Calculated properties

gas-phase reaction SbMe3 → SbMe2 + Me | a collision-limit estimate on PBE0-D3(BJ) (remark: not checked against measurements) | upper bound on log10(k∞/s⁻¹) at 200 °C: -8.5 | upper bound on log10(k∞/s⁻¹) at 300 °C: -3.8 | upper bound on log10(k∞/s⁻¹) at 400 °C: -0.6
gas-phase reaction W(nPr)F5 → WF5 + nPr | a collision-limit estimate on ωB97M(2)//PBE0-D3(BJ) (remark: not checked against measurements) | upper bound on log10(k∞/s⁻¹) at 200 °C: -1.5 | upper bound on log10(k∞/s⁻¹) at 300 °C: 2.4 | upper bound on log10(k∞/s⁻¹) at 400 °C: 5.1
the gas-phase reaction Al(NMe2)2(OH) → Al(NMe2)(OH) + NMe2 | a collision-limit estimate on CCSD(T)//PBE0-D3(BJ) (remark: not checked against measurements) | upper bound on log10(k∞/s⁻¹) at 200 °C: -22.5 | upper bound on log10(k∞/s⁻¹) at 300 °C: -15.1 | upper bound on log10(k∞/s⁻¹) at 400 °C: -10.0
the gas-phase reaction VCl3(NHtBu) → VCl3 + NHtBu | a collision-limit estimate on r²SCAN-D4//PBE0-D3(BJ) (remark: not checked against measurements) | upper bound on log10(k∞/s⁻¹) at 200 °C: -13.5 | upper bound on log10(k∞/s⁻¹) at 300 °C: -7.7 | upper bound on log10(k∞/s⁻¹) at 400 °C: -3.6
gas-phase reaction Ga(NH2)2(NMe2) → Ga(NH2)(NMe2) + NH2 | a collision-limit estimate on ωB97M-V//PBE0-D3(BJ) (remark: not checked against measurements) | upper bound on log10(k∞/s⁻¹) at 200 °C: -22.7 | upper bound on log10(k∞/s⁻¹) at 300 °C: -15.5 | upper bound on log10(k∞/s⁻¹) at 400 °C: -10.5
gas-phase reaction Li(iPr-fmd) → Li + iPr-fmd, iPr-fmd: N,N'-diisopropylformamidinato | a collision-limit estimate on r²SCAN-D4//PBE0-D3(BJ) (remark: not checked against measurements) | upper bound on log10(k∞/s⁻¹) at 200 °C: -22.4 | upper bound on log10(k∞/s⁻¹) at 300 °C: -15.5 | upper bound on log10(k∞/s⁻¹) at 400 °C: -10.6
gas-phase reaction WCp2H2 → WCpH2 + Cp | a collision-limit estimate on r²SCAN-D4//PBE0-D3(BJ) (remark: not checked against measurements; a ground state's spin is unsure) | upper bound on log10(k∞/s⁻¹) at 200 °C: -33.8 | upper bound on log10(k∞/s⁻¹) at 300 °C: -24.0 | upper bound on log10(k∞/s⁻¹) at 400 °C: -17.1
gas-phase reaction Co(CO)2(NO)(PH3) → Co(CO)(NO)(PH3) + CO | a collision-limit estimate on ωB97M-V//PBE0-D3(BJ) (remark: not checked against measurements; the functionals disagree widely; spin-contaminated) | upper bound on log10(k∞/s⁻¹) at 200 °C: 5.5 | upper bound on log10(k∞/s⁻¹) at 300 °C: 7.8 | upper bound on log10(k∞/s⁻¹) at 400 °C: 9.4
gas-phase reaction GaMe2(OH) → GaMe2 + OH | a collision-limit estimate on r²SCAN-D4//PBE0-D3(BJ) (remark: not checked against measurements) | upper bound on log10(k∞/s⁻¹) at 200 °C: -31.2 | upper bound on log10(k∞/s⁻¹) at 300 °C: -22.7 | upper bound on log10(k∞/s⁻¹) at 400 °C: -16.7
gas-phase reaction InEt3 → InEt2 + Et | a collision-limit estimate on ωB97M(2)//PBE0-D3(BJ) (remark: not checked against measurements) | upper bound on log10(k∞/s⁻¹) at 200 °C: -7.0 | upper bound on log10(k∞/s⁻¹) at 300 °C: -2.3 | upper bound on log10(k∞/s⁻¹) at 400 °C: 1.0
the gas-phase reaction TeMe(NEt2) → TeMe + NEt2 | a collision-limit estimate on CCSD(T)//PBE0-D3(BJ) (remark: not checked against measurements; spin-orbit coupling is treated only roughly) | upper bound on log10(k∞/s⁻¹) at 200 °C: -0.1 | upper bound on log10(k∞/s⁻¹) at 300 °C: 3.2 | upper bound on log10(k∞/s⁻¹) at 400 °C: 5.5
the gas-phase reaction [ZnClBr]2 → 2 ZnClBr | a collision-limit estimate on ωB97M(2)//PBE0-D3(BJ) (remark: not checked against measurements) | upper bound on log10(k∞/s⁻¹) at 200 °C: 7.7 | upper bound on log10(k∞/s⁻¹) at 300 °C: 9.3 | upper bound on log10(k∞/s⁻¹) at 400 °C: 10.5
gas-phase reaction PMe2(iPr) → PMe2 + iPr | a collision-limit estimate on PBE0-D3(BJ) (remark: not checked against measurements) | upper bound on log10(k∞/s⁻¹) at 200 °C: -9.8 | upper bound on log10(k∞/s⁻¹) at 300 °C: -4.6 | upper bound on log10(k∞/s⁻¹) at 400 °C: -0.9
the gas-phase reaction Ti(MeCp)(OMe)3 → Ti(MeCp)(OMe)2 + OMe | a collision-limit estimate on CCSD(T)//PBE0-D3(BJ) (remark: not checked against measurements) | upper bound on log10(k∞/s⁻¹) at 200 °C: -21.0 | upper bound on log10(k∞/s⁻¹) at 300 °C: -13.9 | upper bound on log10(k∞/s⁻¹) at 400 °C: -8.9
gas-phase reaction TaEt2 → TaEt + Et | a collision-limit estimate on CCSD(T)//PBE0-D3(BJ) (remark: not checked against measurements) | upper bound on log10(k∞/s⁻¹) at 200 °C: -13.6 | upper bound on log10(k∞/s⁻¹) at 300 °C: -7.8 | upper bound on log10(k∞/s⁻¹) at 400 °C: -3.7
gas-phase reaction TeMe(NiPr2) → TeMe + NiPr2 | a collision-limit estimate on r²SCAN-D4//PBE0-D3(BJ) (remark: not checked against measurements; spin-orbit coupling is treated only roughly) | upper bound on log10(k∞/s⁻¹) at 200 °C: 3.5 | upper bound on log10(k∞/s⁻¹) at 300 °C: 6.3 | upper bound on log10(k∞/s⁻¹) at 400 °C: 8.2
the gas-phase reaction GeMe3(CF3) → GeMe3 + CF3 | a collision-limit estimate on ωB97M(2)//PBE0-D3(BJ) (remark: not checked against measurements) | upper bound on log10(k∞/s⁻¹) at 200 °C: -19.3 | upper bound on log10(k∞/s⁻¹) at 300 °C: -12.6 | upper bound on log10(k∞/s⁻¹) at 400 °C: -7.8
gas-phase reaction ZnBr → Zn + Br | a collision-limit estimate on PBE0-D3(BJ) (remark: not checked against measurements) | upper bound on log10(k∞/s⁻¹) at 200 °C: -5.0 | upper bound on log10(k∞/s⁻¹) at 300 °C: -1.7 | upper bound on log10(k∞/s⁻¹) at 400 °C: 0.6
gas-phase reaction Ag(OtBu) → Ag + OtBu | a collision-limit estimate on PBE0-D3(BJ) (remark: not checked against measurements) | upper bound on log10(k∞/s⁻¹) at 200 °C: -2.5 | upper bound on log10(k∞/s⁻¹) at 300 °C: 0.8 | upper bound on log10(k∞/s⁻¹) at 400 °C: 3.1
gas-phase reaction [AlMeCl2]2 → 2 AlMeCl2 | a collision-limit estimate on CCSD(T)//PBE0-D3(BJ) (remark: not checked against measurements) | upper bound on log10(k∞/s⁻¹) at 200 °C: 4.8 | upper bound on log10(k∞/s⁻¹) at 300 °C: 7.2 | upper bound on log10(k∞/s⁻¹) at 400 °C: 8.8
gas-phase reaction SiEtCl3 → SiCl3 + Et | a collision-limit estimate on r²SCAN-D4//PBE0-D3(BJ) (remark: not checked against measurements) | upper bound on log10(k∞/s⁻¹) at 200 °C: -18.0 | upper bound on log10(k∞/s⁻¹) at 300 °C: -11.4 | upper bound on log10(k∞/s⁻¹) at 400 °C: -6.8
gas-phase reaction Sn(hmds)2 → Sn(hmds) + hmds, hmds: bis(trimethylsilyl)amido | a collision-limit estimate on PBE0-D3(BJ) (remark: not checked against measurements) | upper bound on log10(k∞/s⁻¹) at 200 °C: -12.5 | upper bound on log10(k∞/s⁻¹) at 300 °C: -6.4 | upper bound on log10(k∞/s⁻¹) at 400 °C: -2.1
gas-phase reaction VCl3(NiPr2) → VCl3 + NiPr2 | a collision-limit estimate on PBE0-D3(BJ) (remark: not checked against measurements) | upper bound on log10(k∞/s⁻¹) at 200 °C: -8.6 | upper bound on log10(k∞/s⁻¹) at 300 °C: -3.6 | upper bound on log10(k∞/s⁻¹) at 400 °C: -0.1
gas-phase reaction BiPhCl2 → BiCl2 + Ph | a collision-limit estimate on r²SCAN-D4//PBE0-D3(BJ) (remark: not checked against measurements) | upper bound on log10(k∞/s⁻¹) at 200 °C: -5.6 | upper bound on log10(k∞/s⁻¹) at 300 °C: -1.3 | upper bound on log10(k∞/s⁻¹) at 400 °C: 1.7
gas-phase reaction TeMe(NCO) → TeMe + NCO | a collision-limit estimate on PBE0-D3(BJ) (remark: not checked against measurements; spin-orbit coupling is treated only roughly) | upper bound on log10(k∞/s⁻¹) at 200 °C: -10.2 | upper bound on log10(k∞/s⁻¹) at 300 °C: -5.4 | upper bound on log10(k∞/s⁻¹) at 400 °C: -2.0
gas-phase reaction YI3 → YI2 + I | a collision-limit estimate on ωB97M-V//PBE0-D3(BJ) (remark: not checked against measurements) | upper bound on log10(k∞/s⁻¹) at 200 °C: -23.3 | upper bound on log10(k∞/s⁻¹) at 300 °C: -16.2 | upper bound on log10(k∞/s⁻¹) at 400 °C: -11.3
gas-phase reaction Si(NMe2)3(OiPr) → Si(NMe2)2(OiPr) + NMe2 | a collision-limit estimate on ωB97M-V//PBE0-D3(BJ) (remark: not checked against measurements) | upper bound on log10(k∞/s⁻¹) at 200 °C: -26.5 | upper bound on log10(k∞/s⁻¹) at 300 °C: -18.3 | upper bound on log10(k∞/s⁻¹) at 400 °C: -12.5
gas-phase reaction [Ga(OEt)3]2 → 2 Ga(OEt)3 | a collision-limit estimate on PBE0-D3(BJ) (remark: not checked against measurements) | upper bound on log10(k∞/s⁻¹) at 200 °C: -2.6 | upper bound on log10(k∞/s⁻¹) at 300 °C: 1.3 | upper bound on log10(k∞/s⁻¹) at 400 °C: 4.0
gas-phase reaction Ti(C5Me5)(OEt)3 → Ti(C5Me5)(OEt)2 + OEt | a collision-limit estimate on ωB97M(2)//PBE0-D3(BJ) (remark: not checked against measurements) | upper bound on log10(k∞/s⁻¹) at 200 °C: -20.6 | upper bound on log10(k∞/s⁻¹) at 300 °C: -13.4 | upper bound on log10(k∞/s⁻¹) at 400 °C: -8.3
gas-phase reaction Ga(acac)3 → Ga(acac)2 + acac, acac: acetylacetonato | a collision-limit estimate on ωB97M(2)//PBE0-D3(BJ) (remark: not checked against measurements; the program warned about an electronic state) | upper bound on log10(k∞/s⁻¹) at 200 °C: -27.2 | upper bound on log10(k∞/s⁻¹) at 300 °C: -18.7 | upper bound on log10(k∞/s⁻¹) at 400 °C: -12.8
gas-phase reaction Bi(OtBu)3 → Bi(OtBu)2 + OtBu | a collision-limit estimate on PBE0-D3(BJ) (remark: not checked against measurements) | upper bound on log10(k∞/s⁻¹) at 200 °C: -8.3 | upper bound on log10(k∞/s⁻¹) at 300 °C: -3.2 | upper bound on log10(k∞/s⁻¹) at 400 °C: 0.3
the gas-phase reaction Cr(CO)5(py) → Cr(CO)4(py) + CO, py: pyridine | a collision-limit estimate on ωB97M(2)//PBE0-D3(BJ) (remark: not checked against measurements) | upper bound on log10(k∞/s⁻¹) at 200 °C: 1.3 | upper bound on log10(k∞/s⁻¹) at 300 °C: 4.4 | upper bound on log10(k∞/s⁻¹) at 400 °C: 6.5